Calculated properties

With r2SCAN+rVV10, we obtain for the tantalum bromide Ta₃Br₇ (Cmce) an average atomic basin volume of tantalum from Bader analysis of 14.8 Å³ and an average atomic basin volume of bromine from Bader analysis of 31.2 Å³.
Calculations on the sodium barium molybdenum oxide NaBa₃MoO₆ (C2/c) with r2SCAN+U yield an average atomic basin volume of sodium from Bader analysis of 8.5 Å³, an average atomic basin volume of barium from Bader analysis of 23.9 Å³, an average atomic basin volume of molybdenum from Bader analysis of 9.3 Å³ and an average atomic basin volume of oxygen from Bader analysis of 15.1 Å³.
With r2SCAN, we obtain for the lanthanum rhodium oxide La₆Rh₂O (P2₁/c) an average atomic basin volume of lanthanum from Bader analysis of 28.8 Å³, an average atomic basin volume of rhodium from Bader analysis of 31.8 Å³ and an average atomic basin volume of oxygen from Bader analysis of 13.9 Å³.
Calculations on La2Ni8Sb (Amm2) with r2SCAN yield an average atomic basin volume of lanthanum from Bader analysis of 20.1 Å³, an average atomic basin volume of nickel from Bader analysis of 13.9 Å³ and an average atomic basin volume of antimony from Bader analysis of 21.8 Å³.
Calculations on Ge₃SiTi₂ (Pmma) with r2SCAN yield an average atomic basin volume of titanium from Bader analysis of 10.4 Å³, an average atomic basin volume of germanium from Bader analysis of 18.7 Å³ and an average atomic basin volume of silicon from Bader analysis of 16.6 Å³.
With r2SCAN, we obtain for Sr2PtGa4Sn2 (I4/mmm) an average atomic basin volume of strontium from Bader analysis of 19.1 Å³, an average atomic basin volume of platinum from Bader analysis of 25.9 Å³, an average atomic basin volume of gallium from Bader analysis of 21.9 Å³ and an average atomic basin volume of tin from Bader analysis of 27.7 Å³.
Calculations on the zirconium copper phosphide ZrCuP (I4/mmm) with r2SCAN yield an average atomic basin volume of zirconium from Bader analysis of 13.8 Å³, an average atomic basin volume of copper from Bader analysis of 12.0 Å³ and an average atomic basin volume of phosphorus from Bader analysis of 19.4 Å³.
Calculations on AcFePuO6 (P312) with r2SCAN+U yield an average atomic basin volume of iron from Bader analysis of 7.7 Å³, an average atomic basin volume of actinium from Bader analysis of 22.9 Å³, an average atomic basin volume of plutonium from Bader analysis of 13.8 Å³ and an average atomic basin volume of oxygen from Bader analysis of 15.3 Å³.
With r2SCAN, we obtain for As₂CrNi₇Te₂ (I4/mmm) an average atomic basin volume of chromium from Bader analysis of 10.1 Å³, an average atomic basin volume of nickel from Bader analysis of 12.2 Å³, an average atomic basin volume of arsenic from Bader analysis of 19.8 Å³ and an average atomic basin volume of tellurium from Bader analysis of 24.0 Å³.
Calculations on the lutetium yttrium oxide LuYO₃ (C2) with r2SCAN yield an average atomic basin volume of lutetium from Bader analysis of 12.4 Å³, an average atomic basin volume of yttrium from Bader analysis of 12.8 Å³ and an average atomic basin volume of oxygen from Bader analysis of 15.6 Å³.
Calculations on AmLiO₄Si (P2₁/c) with r2SCAN yield an average atomic basin volume of lithium from Bader analysis of 3.3 Å³, an average atomic basin volume of americium from Bader analysis of 18.1 Å³, an average atomic basin volume of silicon from Bader analysis of 2.8 Å³ and an average atomic basin volume of oxygen from Bader analysis of 16.2 Å³.
With r2SCAN, we obtain for intermetallic Ti₇Ga₃ (C2/m) an average atomic basin volume of titanium from Bader analysis of 13.7 Å³ and an average atomic basin volume of gallium from Bader analysis of 22.4 Å³.
Calculations on the cobalt titanium telluride CoTi₂Te₄ (C2/m) with r2SCAN yield an average atomic basin volume of cobalt from Bader analysis of 13.2 Å³, an average atomic basin volume of titanium from Bader analysis of 11.4 Å³ and an average atomic basin volume of tellurium from Bader analysis of 32.6 Å³.
Calculations on intermetallic HfZrW₄ (F-43m) with r2SCAN yield an average atomic basin volume of hafnium from Bader analysis of 14.5 Å³, an average atomic basin volume of zirconium from Bader analysis of 14.1 Å³ and an average atomic basin volume of tungsten from Bader analysis of 20.4 Å³.
Calculations on silicon diarsenide (SiAs₂) (C2/m) with r2SCAN+rVV10 yield an average atomic basin volume of silicon from Bader analysis of 13.9 Å³ and an average atomic basin volume of arsenic from Bader analysis of 28.6 Å³.
With r2SCAN, we obtain for intermetallic ScCo₂Al (P4/mmm) an average atomic basin volume of scandium from Bader analysis of 9.6 Å³, an average atomic basin volume of cobalt from Bader analysis of 17.7 Å³ and an average atomic basin volume of aluminum from Bader analysis of 8.1 Å³.